{"compound": "HZO", "space_group": "Pc, No. 7", "system": "oxygen divacancy (v_O–v_O), polar orthorhombic phase, Hf and Zr in alternate (001) planes, charge +1, spin 1/2, on the O site with 1 Hf and 2 Zr at a mean 2.11 Å and the O site with 2 Hf and 2 Zr at a mean 2.19 Å, about C1 symmetry, nucleus: Zr with 6 O at 2.10 to 2.21 Å, with the most spin", "method": "DD-PBE0 on HSE06 geometries", "quadrupole interaction constant eQV_zz/h for zirconium-91 [MHz]": -56.9, "Voronoi spin population of the atom [electrons]": 0.257}
{"compound": "monoclinic ZrO2", "space_group": "P21/c", "system": "vacancy of Zr, charge -1, spin 1/2, about C1 symmetry, nucleus: Zr with 7 O at 2.04 to 2.39 Å, 3.34 Å from the atom with the most spin", "method": "HSE06", "remark": "the state is in doubt", "quadrupole interaction constant eQV_zz/h for zirconium-91 [MHz]": -43.5, "EFG asymmetry parameter η": 0.45, "Voronoi spin population of the atom [electrons]": -0.002, "Ns↑ − Ns↓ in the atom's PAW sphere [electrons]": -0.001, "integrated d spin density inside the atomic PAW sphere [electrons]": -0.001}